r2SCAN run on SrPbTc2O6 (space group R32, rhombohedral) finished: net spin moment = 0.00 μ_B/atom